Calculated properties

alpha-nitrogen (space group Pa-3), uniaxial [110] strain of -1.2%; rev-vdW-DF2 (remark: doubtful); reciprocal of the direction-averaged inverse hole effective mass: 7.152 m0
BaLaFeHfO6 (space group I-4); GGA-PBEsol (remark: not the ground state; doubtful); reciprocal of the direction-averaged inverse hole effective mass: 0.913 m0
ScMnF5 (space group C2/c); HSE (remark: doubtful); reciprocal of the direction-averaged inverse hole effective mass: 2.221 m0
CsRbPdGe2 (space group P-6m2); GGA-PBEsol; reciprocal of the direction-averaged inverse hole effective mass: 0.565 m0; arithmetic mean of the Voigt and Reuss shear moduli: 7.29 GPa; isotropic Young's modulus in the Voigt–Reuss–Hill (VRH) scheme: 19.28 GPa; Poisson's ratio (Voigt–Reuss–Hill average): 0.323